DFT results

crystal; space group; theory; average first-shell bond length around the B site [Å]
B4NP2Sb; Pm; DFT (r2SCAN); 1.874